Calculated properties

VNi in P4/mmm | DFT-r2SCAN | density 7.862 g/cm³ | mean distance to the nearest neighbour 2.499 Å | lattice constant a 2.499 Å | lattice constant c 3.709 Å | mean distance from the Ni site to its 12 nearest neighbours 2.540 Å